Simulation summary

isolated neutral P–Ag atom pair, lowest-energy state found, zero impact parameter, as a function of c.m. collision energy / scalar-relativistic PBE0 (remark: not checked against measurements) / distance of closest approach (at 1000 eV): 0.545 Å / distance of closest approach (at 3000 eV): 0.3721 Å
isolated neutral Li–N atom pair, lowest-energy state found, zero impact parameter, as a function of c.m. collision energy / scalar-relativistic MP2 (remark: not checked against measurements) / distance of closest approach (at 1 eV): 1.274 Å / distance of closest approach (at 3 eV): 1.165 Å / distance of closest approach (at 10 eV): 0.913 Å / distance of closest approach (at 30 eV): 0.638 Å / distance of closest approach (at 100 eV): 0.421 Å / distance of closest approach (at 300 eV): 0.2742 Å